trigonal Mg<sub>6</sub>AuZn<sub>2</sub> [#164] by DFT-r2SCAN -> density of states at the Fermi level 0.28 per eV per atom
La3Fe2N6 [I4/mmm] by DFT-r2SCAN -> Fe–N nearest-neighbor distance 1.82 Å, La–N nearest-neighbor distance 2.54 Å
tetragonal Ca<sub>3</sub>HfPd<sub>4</sub> [#123] by DFT-r2SCAN -> hafnium 5d occupation number per atom 2.9, occupied Hf 5d band centre relative to E<sub>F</sub> -2.73 eV, palladium 4d occupation number per atom 9.5, occupied Pd 4d band centre relative to E<sub>F</sub> -3.06 eV
rhombohedral Sr<sub>2</sub>CaPd<sub>8</sub>Pt [#166] by DFT-r2SCAN -> ω<sub>p</sub> 2.81 eV, v<sub>F</sub>,rms 2.69 ×10⁵ m/s, ρ<sub>0λ</sub> product 19.8 ×10⁻¹⁶ Ω m², minimum unscreened plasma frequency 2.17 eV, Drude plasma energy (maximum over directions) 3.07 eV, ρλ along the most favorable axis 16.2 ×10⁻¹⁶ Ω m²
Hf7SiO16 [P1] by DFT-r2SCAN -> C<sub>11</sub> 275 GPa, C<sub>12</sub> 154 GPa, C<sub>13</sub> 117 GPa, C<sub>22</sub> 230 GPa, C<sub>23</sub> 96.5 GPa, C<sub>33</sub> 356 GPa
tetragonal ordered Mg<sub>0.75</sub>Zn<sub>0.25</sub>Al<sub>3</sub> [#123] by DFT-r2SCAN -> compression modulus 78 GPa
YMnCoGe2 [I-4m2] by DFT-r2SCAN -> density of states at the Fermi level 0.12 per eV per atom
tetragonal MoRu<sub>2</sub>Zn [#123] by DFT-r2SCAN -> formation enthalpy -0.07 eV per atom
rhombohedral Li<sub>8</sub>HgGa<sub>2</sub> [#166] by DFT-r2SCAN -> ω<sub>p</sub> 5.72 eV, v<sub>F</sub>,rms 7.65 ×10⁵ m/s, ρ<sub>0λ</sub> product 12.1 ×10⁻¹⁶ Ω m², minimum unscreened plasma frequency 5.70 eV, Drude plasma energy (maximum over directions) 5.74 eV, ρλ along the most favorable axis 11.9 ×10⁻¹⁶ Ω m²
Ra2TeF2 [I4/mmm] by r²SCAN+rVV10 -> electron effective mass m* 0.70 m₀
monoclinic K<sub>2</sub>TlUS<sub>4</sub> [#10] by r²SCAN+rVV10 shifted to the HSE06 gap -> calculated absorption edge offset above E<sub>g</sub> 0.27 eV, direct absorption edge (α = 10 μm⁻¹) 2.72 eV, direct absorption coefficient at 589 nm 2.0 per μm, ideal solar cell efficiency η (thickness L = 0.5 μm, direct absorption) 20.8 %
tetragonal AcBiOSe<sub>2</sub> [#129] by r²SCAN+rVV10 shifted to the HSE06 gap -> refractive index n (λ → ∞) 3.76, optical permittivity ε<sub>opt</sub> 14.1, refractive index at 589 nm 3.95, birefringence Δn at long wavelengths 1.143, optical birefringence at 589 nm 1.032, direct absorption edge (α = 1 μm⁻¹) 1.03 eV